Formula; Space group; System; Functional; Net spin on the atom (in its Voronoi cell) [electrons]; Net s spin on the atom (in its PAW sphere) [electrons]; Net p spin on the atom (in its PAW sphere) [electrons]; Net d spin on the atom (in its PAW sphere) [electrons]; Net f spin on the atom (in its PAW sphere) [electrons]
monoclinic HfO2; P21/c; La on Hf's site next to Nb on Hf's site, charge +2, spin 1, about C1 symmetry, nucleus: La with 7 O at 2.31 to 2.43 Å, part of the defect, 4.3 Å from the atom with the most spin; HSE06; 0.026; 0.004; 0.017; 0.004; 0.003